Simulation summary

With HSE06, we obtain for Ni at the Mg position in magnesia (spin magnetic moments of 2 and 1 μB in charge states 0 and -1, respectively) (remark: such values missed their lab check) a relaxation energy (charge 0, from the geometry of charge -1) of 1.39 eV, a Huang Rhys factor (charge 0, from the geometry of charge -1) of 20, an effective phonon energy (charge 0, along the 0/-1 configuration coordinate) of 65 meV, a relaxation energy (charge -1, from the geometry of charge 0) of 1.41 eV, a Huang Rhys factor (charge -1, from the geometry of charge 0) of 20 and an effective phonon energy (charge -1, along the 0/-1 configuration coordinate) of 65 meV.
With r2SCAN, we obtain for a Ga atom (bonded to 4 O; 3.68 Å from the defect) at interstitial H (charge -1; as a hydroxyl; nearest metals Ga at 2.2 Å, Ga at 2.4 Å, In at 2.7 Å, In at 3.0 Å and Ga at 3.2 Å) in amorphous In-Ga-O with In:Ga = 1:5 (remark: not checked against measurements; a learned potential made the glass; metals trap two of the electrons, and in HSE06 such forms are almost never as stable as charge +1; includes a lasting rearrangement of the glass; without the cell's charged background, about 0.2 eV higher per unit of positive charge; with the core hole its sign may differ) an initial-state Ga 1s binding-energy shift (relative to its element's mean in the defect-free film) of 0.35 eV and an initial-state Ga 1s binding-energy shift (relative to the same atom without the defect) of 0.22 eV.